Crystal	Space group	Case	Theory	Remark	Result
Al2 La1 O6 Sb1	R32, #155	-	SCAN	-	calculated Eg 2.00 eV
HfZrTa2Si4	Pmm2	-	MS2	doubtful: it includes the strain energy of another functional's geometry	E_form -0.28 eV per atom
niobium diphosphide	I4/mmm, #139	on the lattice of NbAs2	MACE-MPA-0 (machine-learned potential)	-	shear modulus (VRH average) 61.12 GPa; Hill-averaged Young's modulus 140.4 GPa; elastic modulus C11 166.6 GPa; elastic modulus C12 59.30 GPa; elastic modulus C13 -3.73 GPa; elastic modulus C33 168.4 GPa
Ag2 Al5 Co1	P-3m1, #164	-	PET-OMat-S (machine-learned potential)	-	E_form -0.10 eV per atom
Li3NbO8	I-42m	-	PBE0@PBE	-	calculated lowest direct band-gap energy E_dir 5.505 eV
Hg4 S1 Te3	P-4m2, #115	-	PET-MAD-S 1.6 (machine-learned potential)	-	bulk elastic modulus 42 GPa
VNi2AlO6	R3	-	BLYP	doubtful: it includes the strain energy of another functional's geometry	E_form -2.05 eV per atom
Pb1 Se3 Ti1	Amm2, #38	-	PBE	doubtful	electron effective mass 1.11 mₑ